An In atom (with a share of the trapped electrons; neighbours O at 2.20, 2.26, 2.35, 2.48 and 2.64 Å; nearest metal In at 3.08 Å; 2.53 Å from the defect) at interstitial H (charge -1; as a hydroxyl; nearest metals Ga at 2.3 Å, Ga at 2.5 Å, In at 2.5 Å, Ga at 2.9 Å and In at 3.0 Å) in indium gallium oxide (amorphous, 1 In per 2 Ga) was studied in HSE06 ΔSCF on r²SCAN geometries (remark: not checked against measurements; a learned potential made the glass; metals trap two of the electrons, and in HSE06 such forms are almost never as stable as charge +1; includes a lasting rearrangement of the glass; without the cell's charged background, about 0.2 eV higher per unit of positive charge), where its In 3d core-level shift (CLS) from the mean In binding energy in the pristine film equals -0.46 eV.